In$_2$Se (indium(I) selenide) (No. 63) (lattice parameters set to In$_2$Te values) was studied in HSE06, where its density of electronic states g(E) within roughly 0.2 eV on either side of the Fermi level equals 0.213 states/eV per atom.
Mo$_2$RuRh$_3$Si$_2$ (No. 107) was studied in HSE06, where its density of electronic states g(E) within roughly 0.2 eV on either side of the Fermi level equals 0.313 states/eV per atom.
BaIrCuZn (No. 160) was studied in PBEsol, where its density of electronic states g(E) within roughly 0.2 eV on either side of the Fermi level equals 0.494 states/eV per atom, its mean magnitude of the group velocity on the Fermi surface equals 4.513 10⁵ m/s, its G$_{Hill}$ equals 26.02 GPa, its Young's modulus E in the Hill approximation equals 69.44 GPa, its elastic stiffness constant C$_{11}$ equals 154.9 GPa and its elastic stiffness constant C$_{12}$ equals 75.79 GPa.
Within rSCAN, Pb5Ge2Si3 (Imm2) is found to have a density of electronic states g(E) within roughly 0.2 eV on either side of the Fermi level of 0.372 states/eV per atom.
Within r²SCAN, Ta2CrFe (Fm-3m) is found to have a density of electronic states g(E) within roughly 0.2 eV on either side of the Fermi level of 0.292 states/eV per atom and a mean magnitude of the group velocity on the Fermi surface of 4.158 10⁵ m/s.
Within rVV10, SnSe (tin selenide) (No. 42) (pressurized to 2 GPa) is found to have a density of electronic states g(E) within roughly 0.2 eV on either side of the Fermi level of 0.144 states/eV per atom.
Ti$_2$Nb$_2$N$_3$ (No. 139) was studied in HSEsol, where its density of electronic states g(E) within roughly 0.2 eV on either side of the Fermi level equals 0.362 states/eV per atom.
Within PBEsol, MnNi7 (Fm-3m) (-0.75% biaxial strain in the (001) plane) is found to have a density of electronic states g(E) within roughly 0.2 eV on either side of the Fermi level of 1.247 states/eV per atom, a spin polarisation of the electronic states near the Fermi level of -54.19 %, a largest atomic spin magnetic moment of 3.141 μB, a strain energy per atom of 1.118 meV/atom and an avg. in-plane stress (+ = tension) of -2.211 GPa.